Calculated properties

ZrCaI6 in C2/c / r2SCAN+rVV10 / zirconium 4d occupation number per atom 2.6 / iodine 5p occupation number per atom 5.4 / occupied I 5p band center relative to the valence band maximum -1.54 eV